SevenNet-l3i5 (machine-learned potential) gives MoFe2AlN (P4/mmm) an elastic stiffness constant C$_{44}$ of 65.02 GPa, a ν (Hill average) of 0.364, an aggregate compressional wave velocity V$_{P}$ of 7.166 km s⁻¹, a speed of sound (shear waves, polycrystal) of 3.308 km s⁻¹ and a Debye characteristic temperature from elastic data of 492.7 K.

SevenNet-0 (machine-learned potential) predicts that Mg$_{2}$CdZnSe$_{4}$ (P-42m, tetragonal) has an elastic stiffness constant C$_{44}$ of 24.34 GPa, a ν (Hill average) of 0.342, an aggregate compressional wave velocity V$_{P}$ of 4.082 km s⁻¹, a speed of sound (shear waves, polycrystal) of 2.001 km s⁻¹ and a Debye characteristic temperature from elastic data of 223.6 K.

SevenNet-0 (machine-learned potential) predicts that Zr$_{2}$AuCd (P4mm, tetragonal) has an elastic stiffness constant C$_{44}$ of 24.16 GPa, a ν (Hill average) of 0.397, an aggregate compressional wave velocity V$_{P}$ of 3.573 km s⁻¹, a speed of sound (shear waves, polycrystal) of 1.480 km s⁻¹ and a Debye characteristic temperature from elastic data of 180.2 K.

PET-OMat-S (machine-learned potential) predicts that MgYPtGe2 (I-4m2) has an elastic stiffness constant C$_{44}$ of 45.23 GPa, a ν (Hill average) of 0.310, an aggregate compressional wave velocity V$_{P}$ of 4.377 km s⁻¹, a speed of sound (shear waves, polycrystal) of 2.298 km s⁻¹ and a Debye characteristic temperature from elastic data of 286.6 K.

PET-MAD-S 1.6 (machine-learned potential) gives Cs$_{3}$H$_{2}$F (P-3m1, trigonal) an elastic stiffness constant C$_{44}$ of 12.25 GPa, a ν (Hill average) of 0.230, an aggregate compressional wave velocity V$_{P}$ of 2.497 km s⁻¹, a speed of sound (shear waves, polycrystal) of 1.478 km s⁻¹ and a Debye characteristic temperature from elastic data of 156.6 K.

PET-OMAD-S (machine-learned potential) gives CuAl2Se4 (I-42m) an elastic stiffness constant C$_{44}$ of 18.16 GPa and a ν (Hill average) of 0.339.

PET-OMat-S (machine-learned potential) gives Al$_{4}$NP$_{2}$As (P-4m2, tetragonal) an elastic stiffness constant C$_{44}$ of 62.25 GPa, a ν (Hill average) of 0.271, an empirical Vickers hardness estimate of 7.464 GPa, an aggregate compressional wave velocity V$_{P}$ of 7.309 km s⁻¹, a speed of sound (shear waves, polycrystal) of 4.096 km s⁻¹ and a Debye characteristic temperature from elastic data of 515.7 K.

MACE-MPA-0+D3(BJ) (machine-learned potential) gives Ba$_{2}$SrCaTa$_{2}$O$_{9}$ (P-3m1, trigonal) an elastic stiffness constant C$_{44}$ of 78.19 GPa, a highest Γ-point phonon frequency of the simulation cell of 826.4 1/cm, a ν (Hill average) of 0.267, an aggregate compressional wave velocity V$_{P}$ of 5.684 km s⁻¹, a speed of sound (shear waves, polycrystal) of 3.206 km s⁻¹ and a Debye characteristic temperature from elastic data of 434.3 K.

PBEsol gives MgHg$_{4}$Se$_{2}$Te$_{3}$ (I-4m2, tetragonal) an elastic stiffness constant C$_{44}$ of 16.83 GPa, a ν (Hill average) of 0.368, an aggregate compressional wave velocity V$_{P}$ of 2.917 km s⁻¹, a speed of sound (shear waves, polycrystal) of 1.333 km s⁻¹ and a Debye characteristic temperature from elastic data of 140.9 K.

PET-OMAD-S (machine-learned potential) gives CaAg$_{4}$Sb$_{2}$ (R-3m, rhombohedral) an elastic stiffness constant C$_{44}$ of 13.09 GPa, a ν (Hill average) of 0.377, an aggregate compressional wave velocity V$_{P}$ of 3.230 km s⁻¹, a speed of sound (shear waves, polycrystal) of 1.437 km s⁻¹ and a Debye characteristic temperature from elastic data of 174.2 K.

MACE-MPA-0 (machine-learned potential) predicts that Sc2TaZn6 (P6/mmm) has an elastic stiffness constant C$_{44}$ of 56.11 GPa, a ν (Hill average) of 0.224, an aggregate compressional wave velocity V$_{P}$ of 4.825 km s⁻¹, a speed of sound (shear waves, polycrystal) of 2.876 km s⁻¹ and a Debye characteristic temperature from elastic data of 374.1 K.

MACE-MPA-0 (machine-learned potential) gives Li2InGaTe4 (I-4) an elastic stiffness constant C$_{44}$ of 17.65 GPa, a ν (Hill average) of 0.297, an aggregate compressional wave velocity V$_{P}$ of 3.008 km s⁻¹, a speed of sound (shear waves, polycrystal) of 1.617 km s⁻¹ and a Debye characteristic temperature from elastic data of 169.4 K.

EAM (force field) gives Ti2AgCuAl2 (P-6m2) (remark: doubtful: it relaxed to a cell whose proportions differ from the given one's by over 8%) an elastic stiffness constant C$_{44}$ of 10.78 GPa, a ν (Hill average) of 0.389, an aggregate compressional wave velocity V$_{P}$ of 4.694 km s⁻¹, a speed of sound (shear waves, polycrystal) of 2.005 km s⁻¹ and a Debye characteristic temperature from elastic data of 261.7 K.

Experiment gives HgS (P3221) a C44 of 21.4 GPa (α (cinnabar), single crystal, constant electric field), a longitudinal speed of sound of 2.4 km/s (cinnabar) and a transverse speed of sound of 1.27 km/s (cinnabar). Experiment gives HgS (phase not stated) a Debye temperature of 152 K (calorimetric, extrapolated to 0 K). PET-OMAD-S (machine-learned potential) predicts that cinnabar (mercuric sulfide) (P3$_{2}$21, trigonal) has an elastic stiffness constant C$_{44}$ of 18.37 GPa, a ν (Hill average) of 0.253, an aggregate compressional wave velocity V$_{P}$ of 2.263 km s⁻¹, a speed of sound (shear waves, polycrystal) of 1.302 km s⁻¹ and a Debye characteristic temperature from elastic data of 150.8 K.

PET-OMAD-S (machine-learned potential) predicts that TaRu$_{2}$Si (P4/mmm, tetragonal) has an elastic stiffness constant C$_{44}$ of 101.6 GPa, a ν (Hill average) of 0.320, an aggregate compressional wave velocity V$_{P}$ of 5.707 km s⁻¹, a speed of sound (shear waves, polycrystal) of 2.939 km s⁻¹ and a Debye characteristic temperature from elastic data of 408.2 K.

PET-OMAD-S (machine-learned potential) predicts that HfZrBi (I4/mmm, tetragonal) has an elastic stiffness constant C$_{44}$ of 14.48 GPa, a ν (Hill average) of 0.376, an aggregate compressional wave velocity V$_{P}$ of 3.445 km s⁻¹, a speed of sound (shear waves, polycrystal) of 1.533 km s⁻¹ and a Debye characteristic temperature from elastic data of 181.4 K.

PET-OMAD-S (machine-learned potential) gives SrAgSi$_{3}$ (I4mm, tetragonal) an elastic stiffness constant C$_{44}$ of 42.71 GPa, a ν (Hill average) of 0.307, an aggregate compressional wave velocity V$_{P}$ of 5.068 km s⁻¹, a speed of sound (shear waves, polycrystal) of 2.676 km s⁻¹ and a Debye characteristic temperature from elastic data of 331.9 K.

PET-OMat-S (machine-learned potential) predicts that NaAsS$_{2}$ (R-3m, rhombohedral) has an elastic stiffness constant C$_{44}$ of 25.92 GPa, a ν (Hill average) of 0.247, an aggregate compressional wave velocity V$_{P}$ of 5.249 km s⁻¹, a speed of sound (shear waves, polycrystal) of 3.043 km s⁻¹ and a Debye characteristic temperature from elastic data of 366.9 K.

LDA predicts that PdRhIn$_{2}$ (Fm-3m, cubic) has an elastic stiffness constant C$_{44}$ of 77.21 GPa and a ν (Hill average) of 0.421.

PBEsol gives Al$_{2}$BSb$_{3}$ (I-4m2, tetragonal) an elastic stiffness constant C$_{44}$ of 40.62 GPa, a ν (Hill average) of 0.275, an empirical Vickers hardness estimate of 5.146 GPa, an aggregate compressional wave velocity V$_{P}$ of 4.829 km s⁻¹, a speed of sound (shear waves, polycrystal) of 2.691 km s⁻¹ and a Debye characteristic temperature from elastic data of 303.9 K.

PBEsol predicts that MnCo$_{5}$As (P4/mmm, tetragonal) (remark: doubtful) has an elastic stiffness constant C$_{44}$ of 154.3 GPa, a ν (Hill average) of 0.279, an aggregate compressional wave velocity V$_{P}$ of 6.377 km s⁻¹, a speed of sound (shear waves, polycrystal) of 3.528 km s⁻¹ and a Debye characteristic temperature from elastic data of 522.9 K.

vdW-DF3-opt2 gives TaVPt2Al2 (P-4m2) an elastic stiffness constant C$_{44}$ of 82.02 GPa, a ν (Hill average) of 0.320, an aggregate compressional wave velocity V$_{P}$ of 4.971 km s⁻¹, a speed of sound (shear waves, polycrystal) of 2.556 km s⁻¹ and a Debye characteristic temperature from elastic data of 327.9 K.

PBEsol gives Pd$_{7}$Co (Fm-3m, cubic) an elastic stiffness constant C$_{44}$ of 101.1 GPa, a max. atomic spin moment m$_{s}$ of 2.194 μ_B, a ν (Hill average) of 0.343, an aggregate compressional wave velocity V$_{P}$ of 5.048 km s⁻¹, a speed of sound (shear waves, polycrystal) of 2.469 km s⁻¹ and a Debye characteristic temperature from elastic data of 341.0 K.

PET-OMat-S (machine-learned potential) gives ZrGaAl$_{2}$ (I4/mmm, tetragonal) an elastic stiffness constant C$_{44}$ of 81.18 GPa, a ν (Hill average) of 0.216, an aggregate compressional wave velocity V$_{P}$ of 6.339 km s⁻¹, a speed of sound (shear waves, polycrystal) of 3.815 km s⁻¹ and a Debye characteristic temperature from elastic data of 481.7 K.

PET-OMAD-S (machine-learned potential) gives Li$_{4}$SrBi$_{2}$ (R-3m, rhombohedral) an elastic stiffness constant C$_{44}$ of 16.01 GPa, a ν (Hill average) of 0.177, an aggregate compressional wave velocity V$_{P}$ of 3.212 km s⁻¹, a speed of sound (shear waves, polycrystal) of 2.012 km s⁻¹ and a Debye characteristic temperature from elastic data of 229.2 K.

PET-OMAD-S (machine-learned potential) gives BeIn$_{2}$SiN$_{4}$ (I-42m, tetragonal) an elastic stiffness constant C$_{44}$ of 105.8 GPa, a ν (Hill average) of 0.290, an aggregate compressional wave velocity V$_{P}$ of 6.868 km s⁻¹, a speed of sound (shear waves, polycrystal) of 3.735 km s⁻¹ and a Debye characteristic temperature from elastic data of 547.5 K.

PET-OMat-S (machine-learned potential) gives LaAu$_{5}$Zn (I-4m2, tetragonal) an elastic stiffness constant C$_{44}$ of 15.73 GPa and a ν (Hill average) of 0.416.

PBEsol predicts that Pb$_{6}$SnS$_{7}$ (R-3m, rhombohedral) has an elastic stiffness constant C$_{44}$ of 51.15 GPa, a ν (Hill average) of 0.266, an aggregate compressional wave velocity V$_{P}$ of 3.745 km s⁻¹, a speed of sound (shear waves, polycrystal) of 2.116 km s⁻¹ and a Debye characteristic temperature from elastic data of 238.3 K.

SevenNet-l3i5 (machine-learned potential) predicts that Sr2CrO2Cl2 (I4/mmm) (remark: not the ground state) has an elastic stiffness constant C$_{44}$ of 19.62 GPa, a ν (Hill average) of 0.285, an aggregate compressional wave velocity V$_{P}$ of 5.026 km s⁻¹, a speed of sound (shear waves, polycrystal) of 2.756 km s⁻¹ and a Debye characteristic temperature from elastic data of 342.7 K.

PET-OMat-S (machine-learned potential) gives Zr$_{3}$VP$_{4}$ (P3m1, trigonal) an elastic stiffness constant C$_{44}$ of 120.4 GPa, a ν (Hill average) of 0.260, an aggregate compressional wave velocity V$_{P}$ of 6.754 km s⁻¹, a speed of sound (shear waves, polycrystal) of 3.848 km s⁻¹ and a Debye characteristic temperature from elastic data of 490.7 K.

PET-OMAD-S (machine-learned potential) gives Sc$_{2}$Cu$_{2}$GeSn (P3m1, trigonal) an elastic stiffness constant C$_{44}$ of 73.21 GPa, a ν (Hill average) of 0.231, an aggregate compressional wave velocity V$_{P}$ of 5.295 km s⁻¹, a speed of sound (shear waves, polycrystal) of 3.131 km s⁻¹ and a Debye characteristic temperature from elastic data of 400.2 K.

PET-MAD-S 1.6 (machine-learned potential) predicts that Ag$_{5}$In (P-6m2, hexagonal) has an elastic stiffness constant C$_{44}$ of 28.00 GPa, a ν (Hill average) of 0.336, an aggregate compressional wave velocity V$_{P}$ of 3.284 km s⁻¹, a speed of sound (shear waves, polycrystal) of 1.631 km s⁻¹ and a Debye characteristic temperature from elastic data of 206.4 K.